Computed values

GaSc (Cmcm, no. 63)
functional: DFT-PBEsol
Fermi-surface average of vF: 3.122 10⁵ m/s

Zr3Zn (Pmm2, no. 25)
functional: DFT-r2SCAN
Fermi-surface average of vF: 2.259 10⁵ m/s
intraband plasma frequency ωp (isotropic average): 3.062 eV
orientationally averaged ρλ figure of merit: 15.39 10⁻¹⁶ Ω m²

VPd (Pm-3m, no. 221)
functional: r2SCAN+rVV10
remark: doubtful
Fermi-surface average of vF: 3.515 10⁵ m/s
electron spin polarization in an energy window around EF: 43.39 %

ZrS (P4/nmm, no. 129), biaxial ε∥ = -1.6%, (110) plane
functional: DFT-r2SCAN
remark: doubtful
Fermi-surface average of vF: 4.933 10⁵ m/s